DFT-r2SCAN predicts that a neutral O-site vacancy (VO) (site 1 of 3) in Ti2N2O [P1, triclinic] (periodic cell with 30 atoms) has a mean radial shift ⟨Δr⟩ of the defect's first neighbours (negative if inward) of 0.111 angstrom and a maximum atomic displacement in the host lattice of 0.199 angstrom.

DFT-r2SCAN gives a neutral N-site vacancy (VN) (site 8 of 8) in InGa3N4 [P3m1, trigonal] (periodic cell with 48 atoms) a mean radial shift ⟨Δr⟩ of the defect's first neighbours (negative if inward) of -0.056 angstrom and a maximum atomic displacement in the host lattice of 0.291 angstrom.

DFT-r2SCAN gives neutral Ca on the Ru site (CaRu) in CaRu2C2 [I4/mmm, tetragonal] (periodic cell with 25 atoms) a mean radial shift ⟨Δr⟩ of the defect's first neighbours (negative if inward) of 0.120 angstrom and a maximum atomic displacement in the host lattice of 1.077 angstrom.

DFT-r2SCAN gives a neutral Se-site vacancy (VSe) (site 2 of 2) in MgSc5Se6 [C2/m, monoclinic] (periodic cell with 36 atoms) a mean radial shift ⟨Δr⟩ of the defect's first neighbours (negative if inward) of -0.172 angstrom and a maximum atomic displacement in the host lattice of 1.154 angstrom.

DFT-PBEsol predicts that a neutral Se-site vacancy (VSe) (site 2 of 3) in BaSe3 [Pc, monoclinic] (periodic cell with 32 atoms) has a mean radial shift ⟨Δr⟩ of the defect's first neighbours (negative if inward) of -0.064 angstrom and a maximum atomic displacement in the host lattice of 0.727 angstrom.

DFT-r2SCAN predicts that a neutral Ga-site vacancy (VGa) (site 2 of 3) in Ga5AlP2Sb4 [P1, triclinic] (periodic cell with 24 atoms) has a mean radial shift ⟨Δr⟩ of the defect's first neighbours (negative if inward) of -0.153 angstrom and a maximum atomic displacement in the host lattice of 0.447 angstrom.

DFT-r2SCAN predicts that a neutral Cu-site vacancy (VCu) (4-fold site) in Ba2MgCu3As4 [P-4m2, tetragonal] (periodic cell with 30 atoms) has a mean radial shift ⟨Δr⟩ of the defect's first neighbours (negative if inward) of 0.129 angstrom and a maximum atomic displacement in the host lattice of 0.137 angstrom.

DFT-r2SCAN gives a neutral Sn-site vacancy (VSn) (next to 12 Cu and 4 Sn) in ScCu8Sn3 [P3m1, trigonal] (periodic cell with 36 atoms) a mean radial shift ⟨Δr⟩ of the defect's first neighbours (negative if inward) of -0.069 angstrom and a maximum atomic displacement in the host lattice of 0.404 angstrom.

DFT-r2SCAN gives a neutral Ni vacancy in Ni3AgIn2 [P-6m2] (36-atom cell) a mean radial shift ⟨Δr⟩ of the defect's first neighbours (negative if inward) of -0.025 angstrom and a maximum atomic displacement in the host lattice of 0.119 angstrom.

DFT-r2SCAN gives neutral Mg on the La site (MgLa) (next to 12 La) in MgLa7 [Fm-3m, cubic] (periodic cell with 32 atoms) a mean radial shift ⟨Δr⟩ of the defect's first neighbours (negative if inward) of 0.051 angstrom and a maximum atomic displacement in the host lattice of 0.064 angstrom.

DFT-r2SCAN gives neutral Sn on the S site (SnS) (next to 1 Sn and 2 Zr) in SnZr2MoS8 [C2/m, monoclinic] (periodic cell with 24 atoms) a mean radial shift ⟨Δr⟩ of the defect's first neighbours (negative if inward) of 0.156 angstrom and a maximum atomic displacement in the host lattice of 0.511 angstrom.

DFT-r2SCAN predicts that a neutral Co vacancy (next to 4 Ge) in Ca2Co4Ge3P [P4mm] (40-atom cell) has a mean radial shift ⟨Δr⟩ of the defect's first neighbours (negative if inward) of -0.223 angstrom and a maximum atomic displacement in the host lattice of 0.302 angstrom.

DFT-HSE06 gives a neutral O vacancy (next to 1 Ga) in ScInGa2O6 [Cm] (30-atom cell) a mean radial shift ⟨Δr⟩ of the defect's first neighbours (negative if inward) of -0.267 angstrom and a maximum atomic displacement in the host lattice of 0.272 angstrom.

DFT-r2SCAN predicts that neutral Au on the Ga site (AuGa) (next to 4 Au and 6 Cu) in Au3Cu7Ga4 [P-1, triclinic] (periodic cell with 28 atoms) has a mean radial shift ⟨Δr⟩ of the defect's first neighbours (negative if inward) of 0.099 angstrom and a maximum atomic displacement in the host lattice of 0.850 angstrom.

DFT-r2SCAN predicts that a neutral Sb vacancy (site 4 of 4) in In8PAs3Sb4 [Pm] (32-atom cell) has a mean radial shift ⟨Δr⟩ of the defect's first neighbours (negative if inward) of -0.314 angstrom and a maximum atomic displacement in the host lattice of 0.875 angstrom.

DFT-r2SCAN gives a neutral Ga-on-In antisite (site 1 of 2) in In2GaAs3 [P21] (24-atom cell) a mean radial shift ⟨Δr⟩ of the defect's first neighbours (negative if inward) of -0.124 angstrom and a maximum atomic displacement in the host lattice of 0.150 angstrom.